Computed values

We ran DFT (LDA) on the (010) surface of YScNi2Zn (Imm2) (10.4 Å film) and found that its work function is 3.98 eV.
When silicon replacing arsenic in In$_6$N$_2$P$_3$As (Cm) (site fraction 1/4) is calculated with DFT-r2SCAN, the lattice constant a is 6.874 Å, the lattice constant b is 11.93 Å, the lattice constant c is 6.909 Å, the mean distance from the doped site to its 4 nearest neighbours is 2.601 Å and the change in volume per atom is -0.064 %.
We ran DFT-r2SCAN on a neutral germanium antisite on the tin site (4-fold site) in Sn$_3$Ge$_2$SiN$_8$ (Cm) (28-atom host supercell) and found that its mean outward shift of the defect site's first shell of neighbours is -0.105 Å and its largest shift of a host atom is 0.127 Å.
When cadmium replacing calcium in Pd$_4$MgCa$_2$Sb$_3$ (P-4m2) (site fraction 1/8) is calculated with r²SCAN+SOC (remark: doubtful: it includes the strain energy of another functional's geometry), the substitution energy is 2.68 eV.
When the (100) surface plane of RuMnLaP$_2$ (I-4m2) (slab thickness = 4.0 Å) is calculated with DFT-PBEsol, the work function is 3.80 eV.
When Sn$_3$Nb$_4$ (I4/mmm) is calculated with DFT-PBEsol, the bulk modulus is 149 GPa.
We ran evGW@r²SCAN on AlZn$_3$ScO$_6$ (R3m) and found that its computed widest gap near the Fermi level is 5.069 eV and its computed gap between filled and empty levels is 5.069 eV.
When barium replacing strontium (next to 1 Au and 2 Pd) in AuPd$_5$Sr$_8$ (I-4) (site fraction 1/16) is calculated with DFT-PBEsol, the density of states within about 0.4 eV of the Fermi level is 0.469 states/eV per atom.
When AlCdSbS (R3m) is calculated with PET-OMat-S (machine-learned potential), the elastic constant C44 is 19.18 GPa, the Poisson's ratio (Hill average) is 0.298, the longitudinal speed of sound in a polycrystal is 4.220 km/s, the transverse speed of sound in a polycrystal is 2.264 km/s and the elastic Debye temperature is 247.5 K.
When Al$_2$InAs$_3$ (Cmc2$_1$) is calculated with DFT-HSE06, the computed widest gap near the Fermi level is 2.040 eV and the computed gap between filled and empty levels is 2.040 eV.
We ran HISS on a two-dimensional crystal of GeAs$_2$Te$_4$ (R-3m) (1 monolayer) and found that its ionization potential is 5.04 eV.
We ran optPBE-vdW on Zn$_4$Cd$_2$S$_2$Te$_3$Se (C2) (remark: doubtful: it includes the strain energy of another functional's geometry) and found that its formation energy is -0.43 eV per atom.
When ordered NiSe$_{1.5}$S$_{0.5}$ (C2/m) is calculated with rVV10, the volume is 18.3 Å³ per atom.
When a (0001) film of Fe2Co3 (about 8 Å thick ({111} on the underlying cubic axes)) is calculated with WC, the net magnetic moment is 2.09 μB per atom.
When Co$_2$BaB$_2$ (I4/mmm) is calculated with mBEEF (remark: doubtful: it includes the strain energy of another functional's geometry), the formation energy is -0.18 eV per atom.
When the (101) surface plane of YLa$_4$Ca (P4/mmm) (slab thickness = 10.7 Å) is calculated with PET-MAD-S 1.6 (machine-learned potential), the surface energy is 0.78 J/m².
We ran DFT-r2SCAN on a neutral Mg vacancy (next to 1 Ag, 4 Au, 6 Mg and 3 Rh) in Mg4RhAu2Ag (R-3m) (32-atom cell) and found that its density of states within about 0.4 eV of the Fermi level is 0.335 states/eV per atom.
When lead replacing tin in SnZr$_6$Mg (P-6m2) (site fraction 1/6) is calculated with N12, the density of states within about 0.4 eV of the Fermi level is 0.971 states/eV per atom.
We ran DFT-PBEsol on Ga$_2$STe$_2$ (Cm) and found that its shear modulus (Hill average) is 17.97 GPa, its Young's modulus (Hill average) is 44.04 GPa, its Poisson's ratio (Hill average) is 0.226, its longitudinal speed of sound in a polycrystal is 3.160 km/s, its transverse speed of sound in a polycrystal is 1.881 km/s and its elastic Debye temperature is 204.4 K.
When the (100) surface plane of AlAuCa (P4/nmm) (slab thickness = 19.3 Å) is calculated with r²SCAN+SOC, the density of states within about 0.2 eV of the Fermi level is 0.477 states/eV per atom.
When Al$_6$AgCa (P4/mmm) is calculated with HSEsol+SOC, the density of states within about 0.4 eV of the Fermi level is 0.213 states/eV per atom.
When the (100) surface plane of Ag$_2$Pd$_5$ (C2/c) (slab thickness = 12.3 Å) is calculated with DFT (LDA), the density of states within about 0.2 eV of the Fermi level is 1.565 states/eV per atom.
We ran mBEEF on Pt$_4$Zr$_2$S$_6$AsSe$_5$ (Cm) (pair in the far arrangement) and found that its density of states within about 0.4 eV of the Fermi level is 0.202 states/eV per atom.
We ran rVV10 on a neutral platinum self-interstitial in Pt$_4$TiSe$_{10}$ (P-3m1) (45-atom host supercell) and found that its density of states within about 0.4 eV of the Fermi level is 0.319 states/eV per atom.